With strained cells' levels (r²SCAN, without spin-orbit coupling), we obtain for magnesium telluride (MgTe) (No. 166) (temperature: 900, bands: hse06, carriers: electrons, doping: 19) a deformation potential Ξ of the conduction band of 1.5 eV.
Calculations on LuAgMgTe₃ (No. 186) (temperature: 600, bands: hse06, carriers: electrons, doping: 19) with strained cells' levels (r²SCAN, without spin-orbit coupling) yield a deformation potential Ξ of the conduction band of 0.8 eV.
With strained cells' levels (r²SCAN, without spin-orbit coupling), we obtain for Th3P4-type Th₃Sb₄ (temperature: 600, bands: hse06, carriers: electrons, doping: 19) a deformation potential Ξ of the conduction band of 3.1 eV.
With strained cells' levels (r²SCAN, without spin-orbit coupling), we obtain for MgZnAsI (No. 166) (temperature: 900, bands: hse06, carriers: electrons, doping: 19) a deformation potential Ξ of the conduction band of 3.1 eV.